DFT results

Crystal	Space group	System	Functional	Remark	Result
Sc2IrPt	P4/mmm	(110) surface plane, slab thickness = 6.8 Å	r2SCAN+SOC	doubtful: it includes the strain energy of another functional's geometry	surface formation energy 1.64 J/m^2
Mn10FeOs	P1	-	HSE06	doubtful: the cells may differ in a second way, such as a distortion that only some of them made, so their differences needn't come from the stated change	mixing enthalpy with respect to Cm Mn5Fe and Cm Mn5Os 19.52 meV per atom
Zr6TiC7	R-3m	neutral C vacancy (VC) (site 3 of 4), supercell of 42 atoms	SG4	-	D(E) averaged from about 0.4 eV below to about 0.4 eV above EF 0.178 states/eV per atom
Ca3Mg4Y2	P-3m1	-	MS-B86bl	doubtful: it includes the strain energy of another functional's geometry	formation energy from the elements -0.01 eV atom⁻¹
SrPdAgSi2	I-4m2	-	HSE06	-	computed Eg 0.00 eV
MgCdZnO3	P63mc	neutral Zn self-interstitial (Zn_i), supercell of 48 atoms	SCAN+rVV10	doubtful	total spin moment per cell 0.186 μ_B; largest local spin magnetic moment μ_spin 0.009 μ_B
CsNaHgS2	C2/m	neutral H at an interstitial site (H_i), supercell of 30 atoms	HSE06	-	computed widest band gap in the vicinity of the Fermi level 1.239 eV; computed HOMO-LUMO gap 1.069 eV; total spin moment per cell 1 μ_B; largest local spin magnetic moment μ_spin 0.266 μ_B
CsK2At3	P-3m1	(10-10) surface plane, slab thickness = 13.5 Å	GGA-PBEsol	-	computed Eg (direct) 2.185 eV
Y2Ni4GeSb3	C222	Pd at the Ni position (PdNi) (site 2 of 3), substituted fraction x = 1/12	GGA-PBEsol	-	D(E) averaged from about 0.4 eV below to about 0.4 eV above EF 0.451 states/eV per atom
NbWSnS6	-	P at the S position (PS) (next to 2 Nb and 1 W) in a sheet, substituted fraction x = 1/30	GGA-PBEsol	-	D(E) averaged from about 0.4 eV below to about 0.4 eV above EF 0.349 states/eV per atom
YRhZn	-	(10-10)-oriented slab, thickness t ≈ 12 Å (ordered-cell indices), Pd substitution at the outermost Rh sites	GGA-PBEsol	-	E_vac − EF 3.18 eV
BeSnSb2	I-42d	-	vdW-DF2	-	formation energy from the elements 0.02 eV atom⁻¹
Fe2PtPdSi2	P4mm	Zn at the Fe position (ZnFe), substituted fraction x = 1/8	HSE06	doubtful	substitution energy E_sub 0.45 eV
ruthenium monoboride (RuB)	I41md	(110) surface plane, slab thickness = 7.0 Å	r²SCAN	-	E_vac − EF 4.25 eV
TlCrOsO6	P312	neutral Tl interstitial, 27-atom cell	GGA-PBEsol	doubtful: the moment doesn't fit the electron count, so bands are partly filled on this k-mesh	computed HOMO-LUMO gap 0.000 eV
B2 TiRu	Pm-3m	Au substituting for Ti, 1 in 16	r²SCAN	-	D(E) averaged from about 0.4 eV below to about 0.4 eV above EF 0.349 states/eV per atom
MnGe2	I4/mcm	-	MS0	-	D(E) averaged from about 0.2 eV below to about 0.2 eV above EF 0.439 states/eV per atom; spin polarisation near the Fermi level -17.26 %; largest local spin magnetic moment μ_spin 2.325 μ_B
BaSrBiAt	R3m	(11-20) surface plane, slab thickness = 7.5 Å	rMS-RPBEl	-	computed Eg 0.72 eV
Ca2LaZn3	P4/mmm	(101) surface plane, slab thickness = 10.3 Å	BEEF-vdW	-	D(E) averaged from about 0.2 eV below to about 0.2 eV above EF 0.931 states/eV per atom
Ti2Ta	P6/mmm	(10-11) surface, 11.3 Å film	r²SCAN	doubtful: a label or description may not fit the structure that was computed	E_vac − EF 4.46 eV
Bi2Se2Te	-	2D slab	r²SCAN	-	a-axis lattice constant 4.238 Å; z_max − z_min of the atomic positions 7.104 Å
YSc2In2N5	R3m	-	r²SCAN	-	formation energy from the elements -1.24 eV atom⁻¹
VW4Si3	I4/mcm	(101) surface plane, slab thickness = 6.4 Å	HSE06	doubtful: it includes the strain energy of another functional's geometry	surface formation energy 2.65 J/m^2
TlSe-type In0.5Ga0.5Te	-	I at the Te position (ITe), substituted fraction x = 1/16	GGA-PBEsol	-	computed HOMO-LUMO gap 0.000 eV
BaGa2Ge2	Cmcm	(110) surface plane, slab thickness = 12.2 Å	GGA-PBEsol	-	E_vac − EF 3.14 eV
In2Ga2P3As	Pm	-	r²SCAN	-	a-axis lattice constant 7.023 Å; length of lattice vector b 4.046 Å; c 13.47 Å
UO2Br	Cmcm	2D slab, N = 2 layers	rVV10	-	VBM depth below vacuum 5.79 eV
Ba2CuO4	I4/mmm	(001) surface plane, slab thickness = 12.8 Å	r2SCAN+D3(BJ)-ATM	-	surface formation energy 0.52 J/m^2
Zr8C4O3	C2/m	-	HSE06	-	D(E) averaged from about 0.4 eV below to about 0.4 eV above EF 0.271 states/eV per atom
Mg3Cd2Zn3S8	Pm	Ga substituting for Mg (site 3 of 3), 1 in 6	r2SCAN0	doubtful	computed widest band gap in the vicinity of the Fermi level 2.238 eV; total spin moment per cell 0.500 μ_B; largest local spin magnetic moment μ_spin 0.152 μ_B
TiVRhGa	F-43m	(110) surface plane, slab thickness = 8.6 Å	r²SCAN	-	D(E) averaged from about 0.2 eV below to about 0.2 eV above EF 0.375 states/eV per atom; spin polarisation near the Fermi level 64.95 %; largest local spin magnetic moment μ_spin 2.428 μ_B
cesium hexabromotungstate(IV) (Cs2WBr6)	Fm-3m	-	optB88-vdW	-	D(E) averaged from about 0.2 eV below to about 0.2 eV above EF 1.361 states/eV per atom